Computed values

| crystal | space group | theory | inverse absorption coefficient α⁻¹ at 30.4 nm from time-dependent density functional theory [nm] | inverse absorption coefficient α⁻¹ at 58.4 nm from time-dependent density functional theory [nm] | reflectivity at 30.4 nm (TDDFT) [%] | reflectivity at 58.4 nm (TDDFT) [%] |
|---|---|---|---|---|---|---|
| La2CoIrO6 | P21/c | r²SCAN | 14.1 | 7.2 | 2.42 | 8.7 |
| B31 RhSi | - | r²SCAN | 18.5 | 8.9 | 0.85 | 23.0 |
| tetragonal Rh2HoP2 | P4/nmm, no. 129 | r²SCAN | 13.4 | 10.5 | 1.96 | 16.7 |
| CaLaCrMoO6 | Pc | r²SCAN | 11.9 | 7.3 | 2.51 | 8.48 |
| orthorhombic Ce2Cs2Se5 | Cmce, no. 64 | r²SCAN | 65.3 | 12.6 | 0.52 | 7.2 |
| LiNbB4 | P6/mmm | r²SCAN | 15.9 | 11.5 | 1.17 | 20.8 |
| tetragonal AlIn2P3 | I-4m2, no. 119 | r²SCAN | 48.0 | 33.8 | 0.10 | 2.8 |
| orthorhombic Ir2NdB2 | Fddd, no. 70 | r²SCAN | 16.7 | 7.7 | 1.87 | 10.7 |